Simulation summary

At the r2SCAN+rVV10//rev-vdW-DF2 level, the elementary step Al(CH3)F2* + * → AlF2* + CH3* on Mo(321) (remark: this method puts whole depositions too far uphill) shows a reaction energy at infinite separation of the adsorbed species of -0.54 eV.